Calculated properties

optB88-vdW//rev-vdW-DF2 gives the reaction cyclo[CCHCH2CHCHCHCHCH]* → CHCHCHCHCHCH2CHC* on Al-terminated θ-CuAl2(001) (remark: not checked against measurements) a reaction energy with each species adsorbed separately of -0.45 eV.